First-principles data

Calculations on the gas-phase abstraction Rh(C5H4Et)(CO)2 + OH -> Rh(cyclo[C(CH2CH2)CHCHCHCH])(CO)2 + H2O with ωB97X-D3(BJ) yield an entropy change from separated reactants to the transition state on the doublet potential energy surface at 298 K and 1 bar of -149.0 J/(mol K) and a ΔZPE‡ (doublet, relative to separated reactants) of -5.4 kJ/mol.
Calculations on gaseous Cu(OH)(Me-amd) (name: (N,N'-dimethylacetamidinato)(hydroxo)copper) with binary-encounter-Bethe (BEB) theory on G0W0 levels//ωB97X-D3(BJ) (remark: not checked against measurements) yield a maximum total ionisation cross section by electron impact of 20.3 Å² and an E(σ_max) for electron-impact ionization of 88 eV.
Calculations on Zr(NMe2)4 adsorbed on bare α-quartz SiO2(0001), closed by siloxane bridges (undissociated, 0.70 molecules/nm²) with r2SCAN+rVV10 (remark: not checked against measurements) yield an adsorption energy E_ads (negative = exothermic) of -0.63 eV.
With r2SCAN+rVV10, we obtain for wurtzite Al0.75Sc0.25N with Ca on 2.08% of the cation sites and Si on 2.08% of the cation sites (stress-free, one quasi-random Al34Sc12SiCaN48 cell, uniform polarization reversal through the layered hexagonal structure) (remark: this method missed its lab check; real films switch at far lower fields) an intrinsic Ec from the steepest slope of the path (forward) of 18.5 MV/cm and an intrinsic switching field from the maximum slope of the energy path, backward of 17.3 MV/cm.
With ωB97X-D3(BJ), we obtain for gaseous La(vinyl)3⁺ (doublet, rearranged, cation of: trivinyllanthanum) a Hirshfeld atomic charge of La of 1.03 e and a net Hirshfeld spin population at the La site of 0.27.
Calculations on a Si vacancy with added 3 H near the interface of SiO2 on the polar faces of 4H-SiC (0.7 Å into the 4H-SiC from interface 1, the Si face, (0001), of 4H-SiC against SiO2) with HSE06 (remark: one site in one model; the passivant doesn't stay bonded at the defect; the defect moves or rebonds away from this site; its rebonding leaves an atom further out short of a bond; its depth differs with its charge) yield a total spin moment in charge state +4 of 1 Bohr magnetons and a largest atomic Hirshfeld spin population, on C, charge state +4 of 0.55 Bohr magnetons.
With r2SCAN ΔSCF on HSE06 geometries, we obtain for an N atom (bonded to 2 Si at 1.63 Å with an angle of 121°; 3.8 Å from the defect's centre; 3.4 Å into the amorphous Si3N4 from the interface) at a Si dangling bond (backed by three N) with B in place of the Si (charge -2; 6.6 Å into the amorphous Si3N4 from the interface) in a stack of SiO2-covered Si3N4 (remark: atoms' shifts narrowly missed their lab check; one small model of the interface; its carriers may lie in a trap of the stack's own) a N 1s BE shift vs. the same atom without the defect of -3.07 eV.
Calculations on a neutral Te atom on Ge's site in clean Ge(001)-2×1 with −3.0% in-plane biaxial strain (surface cell area 1.20 nm²) with r2SCAN+rVV10 yield a d_mean of the Te–host bonds, Te in the 2nd atomic layer of 2.69 angstrom, an average Te–host bond length, third atomic layer, beneath a dimer row of 2.79 angstrom, a mean tellurium–host bond length in the fourth atomic layer between the dimer rows of 2.71 angstrom, an average Te–host bond length for Te in the sixth atomic layer of 2.68 angstrom and a mean Te–host bond length in the ninth atomic layer of 2.70 angstrom.
Calculations on the recoil ejection of SiI from the surface of Si(111), with one H on each top Si atom, then modified (H replaced by I: 7.8 per nm²) (kick along the outward normal to the group SiI as a whole, which has 3 Si-Si bonds to the surface and whose Si lies 2.45 Å below the highest atom, 1.15 nm² cell at 0 K) with RPBE on r2SCAN geometries (remark: the same calculation in r2SCAN missed its lab check on differences between elements' cohesive energies) yield an E_removal (neutral SiI to infinite separation, unrelaxed) of 4.33 eV.
Calculations on platinum on the beryllium site (Pt_{Be}) in alpha-BeO with HSE06 (remark: spin-orbit coupling matters here, and is left out; less sure for a partly filled d or f shell; the host's gap may be too narrow) yield an ε(2-/-) − Ev of 5.89 eV, an Ec − ε(2-/-) of 3.68 eV, an ε(4-/2-) − Ev of 8.21 eV and an Ec − ε(4-/2-) of 1.36 eV.
Calculations on the surface reaction H2O2(ads) → 2 OH(ads) on Rh(111) with 1.9 preadsorbed Cp ligands per nm² (1.57 nm² surface supercell) with r2SCAN+rVV10//rev-vdW-DF2 (remark: not checked against measurements; the slab's lower magnetic state isn't used) yield a ΔrE for separately adsorbed species of -3.05 eV.
With PBEsol on HSE06 geometries, we obtain for iridium on the aluminum site (Ir_{Al}) in α-Al2O3 (-3 charge state, S = 1/2, symmetry close to C1) (remark: this charge is never the stable one) a total spin population on the Al atoms of 0.06 electrons, a total spin population on the Ir atoms of 0.64 electrons and a total spin population on the O atoms of 0.30 electrons.
With r2SCAN on HSE06 geometries, we obtain for Cl on O's site next to Si on Zr's site in monoclinic ZrO2 (P21/c) (charge 0, spin 1/2, on the O site with 3 Zr at a mean 2.09 Å, about C1 symmetry, nucleus: Zr with 7 O at 2.05 to 2.32 Å, 5.65 Å from the atom with the most spin) (remark: this charge is never the stable one) a ∫(ρ↑ − ρ↓) dV over the atom's Voronoi cell of 0.010 electrons.
Calculations on an O atom (bonded to 2 In and 2 Zn; 2.81 Å from the defect) at an O vacancy holding one H (charge +1; as H on metal; the missing O was bonded to 2 In and 2 Zn; nearest metals Zn at 1.9 Å, In at 2.0 Å, Zn at 2.3 Å, In at 2.4 Å and Zn at 3.3 Å) in non-crystalline In-Zn oxide of metal composition In:Zn = 1:2 with r2SCAN (remark: such values missed their lab check; a learned potential made the glass; the sign means little, as η is near 1) yield a C_Q (e²qQ/h) of ¹⁷O of -2.20 MHz and an EFG tensor asymmetry of 0.90.
Calculations on carbon on the oxygen site (C_{O}) in MgO (magnesium oxide) (Fm-3m) (M_tot = 0 μ_B at q = +6, M_tot = 1 μ_B at q = +5) with r2SCAN (remark: it has rearranged away from the named sites; one charge is never the lowest (negative U); an unsure charge correction; one charge would lose its carrier to a band; such values missed their lab check) yield an effective harmonic phonon energy of the q = +6 potential energy curve in the +6/+5 configuration coordinate diagram of 64 meV, a Franck–Condon shift dFC in charge state +5, from the geometry of charge state +6 of 2.13 eV, an electron–phonon coupling strength (Huang–Rhys factor) in charge state +5, from the geometry of charge state +6 of 29, an effective harmonic phonon energy of the q = +5 potential energy curve in the +6/+5 configuration coordinate diagram of 71 meV and a PL FWHM (0 K, electron capture, initial charge +6) of 0.76 eV.
With harmonic transition-state theory on RPBE//rev-vdW-DF2, we obtain for RuF3* → RuF2* + F* on Al/Ru-terminated RuAl(110) (remark: further bonds break past the saddle) a log10 of the rate constant of the forward reaction in s⁻¹ at 200 °C of 8.8, a log10 of the rate constant of the forward reaction in s⁻¹ at 300 °C of 9.7, a log10 of the rate constant of the forward reaction in s⁻¹ at 400 °C of 10.4 and a log10 of the site-normalized backward rate constant in s⁻¹ at unit coverages, 300 °C of 8.9.
With B3LYP-D4/C-PCM with no outer waters, we obtain for aqueous [Sn(C6H5O7)(OH)3]²⁻ (octahedral, singlet, ligand bound by 1 alcohol O and 2 carboxyl O, protonated at carboxyl O; ligand, in any protonation state: citrate) a bond length between tin and the ligand's alcohol O of 2.082 angstrom, a Sn–O(carboxyl) distance of 2.178 angstrom, a shortest bond distance r(Sn–OH) of 2.034 angstrom and a longest Sn–OH bond length of 2.044 angstrom.
Calculations on a substitutional tungsten impurity (W_{C}) in cubic diamond (C) (off-centre W configuration, q = +2, n_def = 1 × 10^20 cm^-3, phonon–electron scattering omitted) with PBEsol (partly with r2SCAN force constants) + T-matrix and Boltzmann transport (remark: the same calculation in r2SCAN missed its lab check on dopants that give free carriers; from a small supercell, whose images affect the defect strongly) yield a κL at 200 K of 423 W/mK, a κL at 400 K of 318 W/mK and a κL at 600 K of 304 W/mK.
Calculations on the gas-phase ion-pair formation e⁻ + AlMe2(CH2Ph) → AlMe(CH2Ph)⁺ (rearranged) + CH3⁻ + e⁻ with CCSD(T)//ωB97X-D3(BJ) (remark: not checked against measurements) yield a thermodynamic threshold energy at 0 K of 9.27 eV.
With HSE06, we obtain for the nitrogen-nitrogen pair (N_{O}–N_{O}) in hexagonal La2O3 (charge +1, spin 1/2, on the O site with 6 La at a mean 2.73 Å and the O site with 4 La at a mean 2.39 Å, about Cs symmetry, nucleus: La with 6 O at 2.33 to 2.73 Å and 1 N at 2.91 Å, 2.91 Å from the atom with the most spin, mean of 2 alike) (remark: this charge is never the stable one) a ∫(ρ↑ − ρ↓) dV over the atom's Voronoi cell of 0.005 electrons, a d-projected spin magnetization within the atom's PAW sphere of 0.001 electrons and a Nf↑ − Nf↓ in the atom's PAW sphere of 0.002 electrons.
Calculations on an O atom (bonded to C and Si, and to Ti of the surface; O-C 1.41 Å, O-Si 1.83 Å, O-surface Ti 2.07 Å; one of 2 alike) of intact adsorbed Si(nPr)(OMe)3 on pristine TiN(100) (θ = 0.56 nm⁻²) with r2SCAN+rVV10 yield a perpendicular height above the outermost heavy atom of the adsorbate-free substrate of 2.0 angstrom.
Calculations on polar orthorhombic (Pca21) HfO2 with Si on 6.25% of the cation sites and Sn on 6.25% of the cation sites (stress-free, one quasi-random Hf28Si2Sn2O64 cell, single domain, axis 1 the long one and 3 along the polarization as counted from fluorite) with r2SCAN (remark: not checked against measurements; the polar phase is strongly distorted) yield a thin-film piezoelectric coefficient d33,f along c, substrate-clamped of -8.11 pm/V.
With TASK on r2SCAN+rVV10 geometries, we obtain for an MFM capacitor at V = 0 (film: Pca21 Hf0.5Zr0.5O2 (001), both electrodes: TiN (111) with Ti termination) (film: 8 cation layers of ordered alloy, electrodes: rock-salt TiN strained to film, model: abrupt and single-domain, P reference: cubic fluorite, top interface: 1/2 O added per outermost cation, P direction: toward top) (remark: not checked against measurements) an out-of-plane electric field in the film (negative when opposite to the polarization) of -3.1 MV/cm.
Calculations on the substitutional-interstitial Cl-N pair (Cl on the Mo site) in Mo (Im-3m) (supercell with 108 lattice sites) with r2SCAN (remark: not checked against measurements; the interaction reaches far, so further shells and periodic images may matter; only an order of magnitude, with no vibrational entropy) yield a log₁₀ Keq for the pairing reaction X + Y ⇌ XY at 100 °C (dilute limit, concentrations normalized per host atom) of 17.2 and a log₁₀ Keq for the pairing reaction X + Y ⇌ XY at 400 °C (dilute limit, concentrations normalized per host atom) of 9.3.
With B3LYP-D4/C-PCM, we obtain for the aqueous cleavage of the Si-P bond of SiH2(OH)-PH2 (a cluster model of phosphorus-doped silicon) by HF with H3O⁺ (explicit solvation by 3 extra waters, 1 molar etchant in preassociated form, associative channel) (remark: this method missed its lab check) a ΔG at 25 °C from the lower to the upper of the two points defining the ωB97M-V barrier of 54.2 kJ/mol.
Calculations on zinc-blende Al0.75Sc0.25N co-doped with 8.33% Si on the cation sublattice and 8.33% C on the anion sublattice (unstressed, disorder represented by a single Al32Sc12Si4C4N44 quasirandom cell) with PBEsol (remark: not checked against measurements) yield an a of 4.493 angstrom.
With DD-RSH-CAM, we obtain for an iron interstitial defect (Fe_{i}) in ordered AlSb0.75As0.25 (P-43m) (chemically ordered alloy) a d_min(Fe–Al), q = +2 of 2.81 angstrom, a d_min(Fe–Al), q = +1 of 2.74 angstrom and a d_min(Fe–Al), q = 0 of 2.89 angstrom.
With r2SCAN+rVV10, we obtain for the reaction La-O + HCl → La-Cl + H-O of one molecule with one La-O bond in amorphous La2Si2O7 network (one scissile bond of 2.16 Å chosen for a low-energy product, 6 O around the attacked La, 3 La around the leaving O at 127° and 138° to the scissile bond) (remark: a learned potential made the glass) a calculated Γ-point band gap of the cell before the molecule is introduced of 4.59 eV.
Calculations on gaseous La(iPr-fmd) (name: (N,N'-diisopropylformamidinato)lanthanum) with binary-encounter-Bethe (BEB) theory on G0W0 levels//ωB97X-D3(BJ) (remark: not checked against measurements; a ground state's spin is unsure) yield an electron-impact TICS at 50 eV of 32.6 Å², an electron-impact TICS at 70 eV of 33.1 Å², an electron-impact TICS at 100 eV of 31.3 Å², an electron-impact TICS at 200 eV of 24.0 Å², an electron-impact TICS at 500 eV of 13.8 Å² and an electron-impact TICS at 1000 eV of 8.27 Å².
Calculations on wurtzite GaN with Zn on 8.33% of the cation sites and Hf on 8.33% of the cation sites ((0001) film at +2% biaxial strain, one quasi-random Ga40Zn4Hf4N48 cell) with PBEsol (remark: not checked against measurements) yield an ε⊥(0) relative to c at fixed strain of 11.42 and a static k value along c at fixed strain of 14.31.
Calculations on the reaction Co(iPr-amd)2(g) + 2 SiH3N(CH3)2(g) → CoSi2(s) + 4 CH2CNCCH(g) + 2 CH3NCH2(g) + 15 H2(g) (iPr-amd: N,N'-diisopropylacetamidinate) with r2SCAN+rVV10//rev-vdW-DF2 (remark: this method missed its lab check, putting depositions too far uphill) yield an E_elec(products) − E_elec(reactants) of 26.52 eV, a reaction Gibbs energy at 200 °C with all gaseous species at partial pressures of 1 bar of 10.99 eV, a reaction Gibbs energy at 300 °C with all gaseous species at partial pressures of 1 bar of 8.45 eV and a reaction Gibbs energy at 400 °C with all gaseous species at partial pressures of 1 bar of 5.87 eV.
With PBEsol (partly with r2SCAN force constants) + T-matrix and Boltzmann transport, we obtain for iron on the aluminum site (Fe_{Al}) in B3 AlP (1×10^20 uncharged defects per cm³, each with 5 unpaired electrons) (remark: the same calculation in r2SCAN missed its lab check; leaves out scattering by the defect's spin or reorientation) a phonon thermal conductivity at 300 K with the defect's mass mismatch but unchanged force constants of 62.9 W/mK and a lattice thermal conductivity at 300 K with defect scattering from force-constant changes only of 67.9 W/mK.